Simulation summary

Compound, Symmetry, System, measured, Method, Remark, Result
potassium rubidium titanium chloride (KRbTiCl₅), Pmm2, (2+2) SL, -, MACE-MPA-0 (machine-learned potential), -, energy of formation -1.92 eV per atom
Hf-Zr-Pt-Ni compound Hf₃Zr₃Pt₄Ni₂, Pm, (1+1) SL, -, r2SCAN-L, doubtful: it includes the strain energy of another functional's geometry, energy of formation -0.89 eV per atom
BaSrMg₂Co₂Ga₄, P4/mmm, (1+1) SL, -, DFT (PBEsol), -, bulk modulus 65 GPa
HfNi4Ag, F-43m, -, -, DFT (PBEsol), -, density of states within about 0.4 eV of the Fermi level 0.769 states/eV per atom
vanadium cobalt silicide (VCoSi₂), P4/nmm, -, -, PET-OMat-S (machine-learned potential), -, shear modulus (Hill average) 110.8 GPa; Young's modulus (Hill average) 272.6 GPa; elastic constant C11 292.4 GPa; elastic constant C12 167.4 GPa; elastic constant C13 83.39 GPa; elastic constant C33 276.0 GPa
zinc-blende ScN, F-43m, -, ScN (Fm-3m): band gap = 0.9 eV, B1WC, -, calculated band gap 3.62 eV
Hf₂NiCu₃AlGa, P3m1, (3+3) SL, -, DFT (PBEsol), -, density of states within about 0.4 eV of the Fermi level 0.442 states/eV per atom
zinc cyanamide, R3̄m, -, -, BEEF-vdW, -, mean electron mass 0.63 electron masses
Fe₂SiSe, Cmcm, -, -, SevenNet-l3i5 (machine-learned potential), doubtful: it relaxed to a cell whose proportions differ from the given one's by over 8%, energy of formation -0.34 eV per atom
Na2SrS2, P-3m1, -, -, HSE06 hybrid DFT, -, volume 24.7 Å³ per atom
W-Pt-Rh-Co compound WPtRhCo, Pma2, (2+2) SL, -, optPBE-vdW, doubtful: it includes the strain energy of another functional's geometry, energy of formation -0.16 eV per atom
Pb2Sn4S4TeSe, Cm, 2 + 2 superlattice, -, DFT (PBEsol), -, energy of formation -0.41 eV per atom
FeRuN4, P21212, 2 + 2 superlattice, -, r2SCAN meta-GGA, -, volume 8.3 Å³ per atom
palladium boride (Pd₂B), Pnnm, -, -, MS2, -, density of states within about 0.4 eV of the Fermi level 0.265 states/eV per atom
Sr-Ni-Au compound SrNiAu₂, R3m, -, -, r2SCAN meta-GGA, -, volume 22.4 Å³ per atom
calcium yttrium selenide (CaYSe₂), P4/mmm, -, -, MACE-MPA-0 (machine-learned potential), -, shear modulus (Hill average) 38.85 GPa; Young's modulus (Hill average) 96.38 GPa; elastic constant C11 109.1 GPa; elastic constant C12 57.00 GPa; elastic constant C13 20.40 GPa; elastic constant C33 143.2 GPa